Simulation summary

Q: What does r2SCAN+U give for MnIrO4 (I41md)?
A: The ratio of bulk modulus to shear modulus is 1.98, the longitudinal wave velocity is 6.02 km/s, the shear-wave speed cs is 3.31 km/s, the mean sound velocity vm is 3.69 km/s, the θ_Debye is 507 K and the minimum lattice thermal conductivity is 1.5 W m-1 K-1.

Q: What does r2SCAN+rVV10 give for CeH₂Cl₆ (C2/c, monoclinic)?
A: The theoretical bandgap energy is 1.52 eV.

Task: estimate the r2SCAN+rVV10 result for C₁₀H₁₈N₄O₄S₃ (P1̄, triclinic).
Answer: electron density-of-states effective mass 5.2 m_e, effective conduction band density of states (300 K) 3e+20 cm⁻³, gap to the next-higher conduction band 0.03 eV, effective mass of a hole (m*h) 4.3 m_e, DOS effective mass m*_DOS (holes) 4.0 m_e and VB effective density of states at room temperature 2e+20 cm⁻³

Task: estimate the r2SCAN result for Sc6Si2SbSe3 (C2/m) (remark: metallic, and in good metals electrons carry most of the heat).
Answer: ratio of bulk modulus to shear modulus 1.54, longitudinal wave velocity 5.74 km/s, shear-wave speed cs 3.39 km/s, mean sound velocity vm 3.75 km/s, θ_Debye 402 K and minimum lattice thermal conductivity 0.90 W m-1 K-1

Q: What does r2SCAN give for K2LiGaF6 (Fm-3m)?
A: The energy separation between the two highest valence bands is 0.00 eV.

Q: What does r2SCAN give for Cu4TeS3 (Pmn21)?
A: The ΔHf is -0.21 eV/atom.

Q: What does HSE06 give for Y₃MgRhIr₂Sn₂ (Amm2, orthorhombic)?
A: The theoretical bandgap energy is 0.00 eV.

Task: estimate the r2SCAN + spin-orbit coupling result for BiInF₆ (R3̄, rhombohedral).
Answer: VB spin splitting 0.00 meV, spin-splitting parameter α of the valence band 0.00 eV Å, conduction-band spin splitting 0.00 meV and conduction band spin splitting parameter αc 0.00 eV Å

Task: estimate the r2SCAN result for WCrRh₆ (P6̄m2, hexagonal).
Answer: average net Bader charge per W atom 1.10 e, average net Bader charge per Cr atom 1.03 e and average net Bader charge per Rh atom -0.36 e

Task: estimate the HSE06 result for AlTi4S8 (F-43m).
Answer: theoretical bandgap energy 0.77 eV

Task: estimate the r2SCAN result for BaAuGe (P213).
Answer: ΔHf -0.73 eV/atom

Task: estimate the r2SCAN result for Ba₄In₂N (I4₁/amd, tetragonal).
Answer: In local moment 0.10 Bohr magnetons